formula	symmetry	method	result
tetragonal ordered TiPtGe<sub>0.5</sub>Si<sub>0.5</sub>	#115	PET-OMAD-S (machine-learned potential)	C<sub>44</sub> 82.28 GPa; Poisson's ratio (Hill) 0.328; longitudinal wave velocity of the polycrystalline aggregate 5.096 km s⁻¹; shear sound speed (polycrystalline) 2.581 km s⁻¹; Θ<sub>D</sub> (elastic) 335.4 K
cubic YCd	#221	DFT-PBEsol	C<sub>44</sub> 46.32 GPa; Poisson's ratio (Hill) 0.303; longitudinal wave velocity of the polycrystalline aggregate 3.934 km s⁻¹; shear sound speed (polycrystalline) 2.092 km s⁻¹; Θ<sub>D</sub> (elastic) 237.6 K
trigonal Pt<sub>2</sub>Cu<sub>3</sub>	#164	EAM (force field)	C<sub>44</sub> 10.29 GPa; Poisson's ratio (Hill) 0.470
tetragonal Hf<sub>2</sub>Si	#140	PET-OMAD-S (machine-learned potential)	C<sub>44</sub> 89.67 GPa; Poisson's ratio (Hill) 0.244; longitudinal wave velocity of the polycrystalline aggregate 4.418 km s⁻¹; shear sound speed (polycrystalline) 2.572 km s⁻¹; Θ<sub>D</sub> (elastic) 322.8 K